Simulation summary

Within PBEsol on HSE06 geometries, Al on Ti's site next to a vacancy of O in rutile TiO2 in P42/mnm (charge +2, spin 1/2, about C1 symmetry, nucleus: Ti with 6 O at 1.86 to 2.08 Å, 4.31 Å from the atom with the most spin) is found to have an isotropic ⁴⁷Ti hyperfine coupling a of -1.43 MHz, an axial ⁴⁷Ti hyperfine coupling b (A∥ = a + 2b) of -0.27 MHz, a quadrupole coupling eQVzz/h of ⁴⁷Ti of -13.3 MHz and a net spin on the atom (in its Voronoi cell) of 0.001 electrons.